First-principles data

DFT (r2SCAN) run on Cu solute at the Σ7(21-30)[0001] STGB in hcp Ru, area per solute atom of 0.61 nm² (remark: not checked against measurements; the host has moments that may be an artifact) finished: energy change on moving the solute from a substitutional site in bulk Ru to the free-surface site where cleavage leaves it = -1.36 eV